Simulation summary

The reaction H(surface) + 1/2 I2(g) → I(surface) + 1/2 H2(g) on Si(100)-(2×1):H (one H on each dimer atom) with 1.7 H per nm² replaced by I (1.18 nm² cell) was studied in RPBE//r²SCAN+rVV10 (remark: r2SCAN+rVV10 missed its lab check on metals), where its mean energy change of the reaction on going from zero to this coverage equals -0.72 eV.
The reaction 1/2 H2(g) → H(surface) on initially clean Cu(100) after adsorption of 3.9 H atoms per nm² (1.01 nm² cell) was studied in rev-vdW-DF2//r²SCAN+rVV10 (remark: r2SCAN+rVV10 missed its lab check), where its mean energy change of the reaction on going from zero to this coverage equals -0.10 eV and its avg. reaction energy, initial coverage 1.0 nm⁻², final coverage as stated equals -0.11 eV.